Computed values

crystal	symmetry	functional	remark	result
RbAuI4O12	P1	r2SCAN	without LO-TO splitting	highest zone-center phonon frequency 826 cm-1
Ni3CdZn2	P4/mmm	anisotropic Eliashberg theory in PBEsol	-	superconducting temperature by anisotropic Eliashberg theory 0.0 K
TlZr5Sb2	I4/mcm	r²SCAN+rVV10	-	density 8.44 g/cm³; energy above competing phases -9 meV/atom; cohesive energy 5.37 eV/atom; states at Fermi level 0.55 per eV per atom
Tl2PdLi	Fm-3m	PBEsol with the coupling to phonons	-	Sommerfeld coefficient γ 4.66 mJ/(mol K²)
ZnKC3Sb	P-3m1	r²SCAN+rVV10	-	volume 18.4 Å³/atom
Zr2BSb	P63/mmc	r²SCAN+rVV10	-	net magnetic moment 0.00 μB/atom
GaIrBa2	Amm2	r2SCAN	-	net magnetic moment 0.00 μB/atom
zirconium germanate (ZrGeO4)	P2/c	r2SCAN	-	net magnetic moment 0.00 μB/atom
CdAlF5	Immm	r²SCAN, of the electrons alone, at long wavelengths	-	birefringence 0.025; refractive index 1.448
Be3Pt2Ir3	P4/mmm	r2SCAN	-	density 17.35 g/cm³; energy above competing phases 62 meV/atom; cohesive energy 6.03 eV/atom; states at Fermi level 0.52 per eV per atom
Ag4Yb	Pnma	PBEsol, quasi-harmonic to first order	-	mean linear thermal expansion at 300 K by PBEsol 20.4 10⁻⁶/K; mean Grüneisen parameter at 300 K by PBEsol 2.27; thermal pressure coefficient at 300 K by PBEsol 5.01 MPa/K
RbAuTe	Pmma	r2SCAN	-	static dielectric constant 10.0